Task: estimate the DFT (r2SCAN) result for an O atom (bonded to 1 In, 1 Ga and 1 Zn; 3.14 Å from the defect) at interstitial H (charge -1; as H on metal; nearest metals In at 1.9 Å, In at 2.0 Å, Zn at 3.3 Å, Zn at 3.3 Å and Ga at 3.3 Å) in a-InGaZnO<sub>4</sub> (remark: not checked against measurements; a learned potential made the glass; usually not the lowest form at this charge; without the cell's charged background, about 0.2 eV higher per unit of positive charge; with the core hole its sign may differ).
Answer: initial-state ΔBE(O 1s) vs. the O mean in the defect-free film -0.08 eV and ΔE<sub>B</sub>(O 1s, initial state) with respect to the same site in the defect-free cell 0.06 eV